We ran TPSS on ordered FeSi$_{0.5}$Ge$_{0.5}$ (P4/mmm, no. 123) and found that its N(E) within ~0.4 eV of E$_F$ is 0.510 states/eV per atom and its FeSi–FeGe mixing energy (Pm$\bar{3}$m endmembers as reference) is 43.05 meV per atom.

When Y$_2$CSe (P6$_3$/mmc, no. 194) is calculated with HSE12s, the volume per atom is 20.2 Å3/atom.

We ran rVV10 on LaH$_2$I (R$\bar{3}$m, no. 166) (applied [11$\bar{2}$0]–[1$\bar{1}$00] shear of +3%) and found that its energy relative to the unstrained structure is 2.069 meV per atom and its shearing stress (τ) is 1.052 GPa.

We ran PET-OMAD-S (machine-learned potential) on molybdenum triboride (MoB$_3$) (R$\bar{3}$m, no. 166) and found that its C$_{44}$ is 220.9 GPa, its Hill-averaged Poisson ratio is 0.188, its longitudinal sound speed in the polycrystalline material is 9.486 km/s, its polycrystalline shear wave velocity is 5.880 km/s and its Debye temperature derived from elastic moduli is 925.5 K.

When Pd3Pt3Ag2 (P2/m) is calculated with PET-OMAD-S (machine-learned potential), the Hill shear modulus is 57.11 GPa, the modulus of elasticity (Hill average) is 156.1 GPa, the maximum zone-centre vibrational frequency of the computational cell is 221.3 cm^-1, the Pt$_3$Ag–Pd$_3$Ag mixing energy (R$\bar{3}$m endmembers as reference) is -20.18 meV per atom, the Hill-averaged Poisson ratio is 0.367 and the longitudinal sound speed in the polycrystalline material is 4.201 km/s.

We ran optPBE-vdW on tungsten hemicarbide (W$_2$C) (P$\bar{3}$1m, no. 162) and found that its volume per atom is 12.8 Å3/atom.

When monoclinic CdCu2GeSSe3 (Cm) (at 2 GPa) is calculated with PET-MAD-S 1.6 (machine-learned potential) (remark: without LO-TO splitting), the highest Γ-point phonon frequency is 337 cm^-1.

We ran r²SCAN on Nb$_5$Mo$_3$ (P4/mmm, no. 123) and found that its D$_{calc}$ is 9.184 g/cm^3, its mean nearest-neighbour (NN) spacing is 2.775 Å, its a is 3.232 Å, its lattice constant c is 13.02 Å and its mean first-shell distance ⟨R⟩ for the Nb site is 2.977 Å.

When BaSrBiF (P4/nmm, no. 129) is calculated with LDA (remark: doubtful: it includes the strain energy of another functional's geometry), the enthalpy of formation is -2.02 eV/atom.

When Ce2AuZnSi2 (P-6m2) is calculated with SevenNet-0 (machine-learned potential), the C$_{44}$ is 28.74 GPa, the Hill-averaged Poisson ratio is 0.355, the longitudinal sound speed in the polycrystalline material is 3.859 km/s, the polycrystalline shear wave velocity is 1.832 km/s and the Debye temperature derived from elastic moduli is 221.3 K.

When BeHg$_2$O$_3$ (Imm2, no. 44) is calculated with HSE, the theoretical band-gap energy is 0.49 eV.

When CuV$_2$Te$_4$ (C2/m, no. 12) is calculated with HSE, the theoretical band-gap energy is 0.00 eV.

We ran vdW-DF-C09 on BaGa$_4$Ge$_3$ (P4/mmm, no. 123) and found that its theoretical band-gap energy is 0.00 eV.

We ran GGA-PBEsol on Hf$_2$ZrPtS$_8$ (C2/m, no. 12) and found that its lowest optical-branch frequency at the BZ center (negative for an imaginary mode) is -107.1 cm^-1.

When KTlSn2Br6 (R3) is calculated with r²SCAN0 (remark: doubtful: it relaxed to a cell whose proportions differ from the given one's by over 8%), the theoretical band-gap energy is 4.27 eV.

When Hf$_2$TiSiO$_8$ (I$\bar{4}$m2, no. 119) (under 3 GPa) is calculated with GGA-PBEsol, the volume per atom is 11.3 Å3/atom.

When CGeSi4 (Cm) is calculated with GGA-PBEsol, the enthalpy of formation is 0.18 eV/atom.

When lead disulfide (PbS$_2$) (P4$_2$/mnm, no. 136) is calculated with r²SCAN, the lowest optical-branch frequency at the BZ center (negative for an imaginary mode) is -70.35 cm^-1.

We ran GGA-PBEsol on Sr6HfO8 (Fm-3m) and found that its Hill shear modulus is 59.19 GPa, its modulus of elasticity (Hill average) is 146.8 GPa, its C$_{11}$ is 179.0 GPa, its C$_{12}$ is 51.51 GPa and its C$_{44}$ is 56.35 GPa.

When Ag$_2$Zn$_4$AlSi (P$\bar{6}$m2, no. 187) is calculated with SevenNet-l3i5 (machine-learned potential), the enthalpy of formation is 0.16 eV/atom.

We ran HSE on Re$_4$CoNiSn$_6$ (Immm, no. 71) and found that its enthalpy of formation is 0.21 eV/atom.

When magnesium thioindate (MgIn$_2$S$_4$) (I$\bar{4}$2m, no. 121) is calculated with GGA-PBEsol, the C$_{33}$ is 39.18 GPa, the C$_{44}$ is 21.54 GPa and the Hill-averaged Poisson ratio is 0.284.

We ran r²SCAN on Zn3WN4 (I-42m) and found that its a is 4.623 Å, its lattice constant c is 9.129 Å, its D$_{calc}$ is 7.420 g/cm^3 and its mean nearest-neighbour (NN) spacing is 1.937 Å.

When K$_2$NaBi (F$\bar{4}$3m, no. 216) (using the K$_2$NaSb cell parameters) is calculated with PBE0-1/3, the theoretical direct gap E$_g$,dir is 1.795 eV.